Computed values

HISS gives iron at the titanium position (Fe_Ti) in rutile (titania) (overall spin moment 5 μB when the defect charge is -1, 4 μB when it is -2) (remark: depends on the cell's size; this method missed its lab check) a transition level above valence band (-1/-2) of 2.93 eV and a transition level below conduction band (-1/-2) of 1.23 eV.

dielectric-dependent range-separated hybrid r²SCAN predicts that Te on Se's site beside a vacancy of Se in the same plane in free-standing monolayer 2H-WSe2 (remark: such values missed their lab check) has a transition level above valence band (0/-1) of 1.93 eV, a transition level below conduction band (0/-1) of 0.64 eV and a transition level relative to the vacuum level (0/-1) of -3.83 eV.

r²SCAN gives an indium–selenium defect pair (In_Si–Se_Si) in silicon (Si) (energetically preferred configuration in each charge state) a transition level above valence band (+1/0) of 0.60 eV, a pressure coefficient of the transition level's height above the valence band (+1/0) of -5 meV/GPa and a pressure coefficient of the transition level's depth below the conduction band (+1/0) of -12 meV/GPa.

r²SCAN predicts that gold at the hafnium position (Au_Hf) in HZO (HfZrO4) (Pc) (M_tot = 1 μ_B at q = -4, M_tot = 0 μ_B at q = -5, metastable state at q = -4) (remark: one charge is never the lowest (negative U); it has rearranged away from the named sites; an unsure charge correction; this method missed its lab check) has a transition level above valence band (-4/-5) of 2.80 eV and a transition level below conduction band (-4/-5) of 1.66 eV.

HISS gives carbon at the oxygen position (C_O) in hexagonal lanthana (M_tot = 0 μ_B at q = +4, M_tot = 1 μ_B at q = +3, metastable state at q = +3) (remark: it has rearranged away from the named sites; one charge is never the lowest (negative U); this method missed its lab check) a transition level above valence band (+4/+3) of 3.84 eV and a transition level below conduction band (+4/+3) of 2.05 eV.

HSEsol predicts that Zn on Al's site next to interstitial H in α-Al2O3 (R-3c) (in its lowest form at each charge) (remark: not checked against measurements) has a transition level above valence band (+2/+1) of 0.29 eV, a pressure coefficient of the transition level's height above the valence band (+2/+1) of -14 meV/GPa and a pressure coefficient of the transition level's depth below the conduction band (+2/+1) of 64 meV/GPa.

DD-r²SCAN predicts that a scandium–scandium defect pair (Sc_Hf–Sc_Hf) in monoclinic hafnia (energetically preferred configuration in each charge state) (remark: the pair may not be bound; its two charges lie on unlike sites or axes; not checked against measurements) has a transition level above valence band (0/-2) of 1.61 eV, a pressure coefficient of the transition level's height above the valence band (0/-2) of 9 meV/GPa and a pressure coefficient of the transition level's depth below the conduction band (0/-2) of -1 meV/GPa.

DD-RSH-CAM gives interstitial Cl in Ga3AlP4 (P-43m) (an ordered alloy) (remark: a lower state may be missing; this method missed its lab check) a transition level above valence band (+1/-1) of 1.47 eV and a transition level below conduction band (+1/-1) of 0.90 eV.

HSE06 gives C on N's site next to Hf on Al's site in wurtzite AlN (P63mc) (in its lowest form at each charge) (remark: not checked against measurements) a transition level above valence band (0/-1) of 5.57 eV, a pressure coefficient of the transition level's height above the valence band (0/-1) of 15 meV/GPa and a pressure coefficient of the transition level's depth below the conduction band (0/-1) of 29 meV/GPa.

r²SCAN+rVV10 with HSE06 band edges + a hydrogenic model with r²SCAN's band mass predicts that selenium at the arsenic position (Se_As) in cubic In3AlAs4 (P-43m) (chemically ordered alloy) (remark: spin-orbit coupling matters here, and is left out; this method missed its lab check) has a transition level above valence band (+1/0) of 1.03 eV and a transition level below conduction band (+1/0) of 0.00 eV.

r²SCAN+rVV10 on r²SCAN geometries gives chromium interstitial in hydrogenated silicon nitride glass (SiN:H), 20 at.% hydrogen (mean over the most stable site of each cell) (remark: not checked against measurements; the glass is a bond-switching model; the guest binds to a flaw of the glass in some cells; inside a band) a transition level above valence band (+3/+2) of -0.19 eV.

PBEsol on r²SCAN geometries gives an extra Ti atom in amorphous Al3O3N (mean over cells' lowest sites) (remark: not checked against measurements; a learned potential made the glass; charge or spin leaves the guest in some cells; an electronic state is unsure) a transition level above valence band (+2/+1) of 2.48 eV.

HSE06 predicts that a carbon–hydrogen defect pair (C_Si–H_i) in quartz (silicon dioxide) (P3_221) (M_tot = 0 μ_B at q = +1, M_tot = 1 μ_B at q = 0, metastable state at q = 0) (remark: one charge is never the lowest (negative U)) has a transition level above valence band (+1/0) of 5.18 eV and a transition level below conduction band (+1/0) of 2.64 eV.

r²SCAN+rVV10 with HSE06 band edges predicts that lead at the molybdenum position (Pb_Mo) in 2H-molybdenum ditelluride (remark: spin-orbit coupling matters here, and is left out) has a transition level above valence band (+1/0) of 0.34 eV, a transition level below conduction band (+1/0) of 0.85 eV, a transition level above valence band (0/-1) of 0.77 eV and a transition level below conduction band (0/-1) of 0.42 eV.

G0W0 from r²SCAN + r²SCAN relaxation energies gives a tungsten interstitial defect (W_i) in monoclinic Al7BN8 (Cm) (chemically ordered alloy) (remark: a lower state may be missing; spin-orbit coupling matters here, and is left out; less sure for a partly filled d or f shell; the host's gap may be too narrow; not converged with the cell's size; not checked against measurements) a transition level above valence band (+1/0) of 2.64 eV and a transition level above valence band (0/-1) of 4.78 eV.

r²SCAN gives cobalt at the aluminum position (Co_Al) in rhombohedral perovskite LAO (energetically preferred configuration in each charge state) (remark: not checked against measurements) a transition level above valence band (0/-1) of 2.50 eV.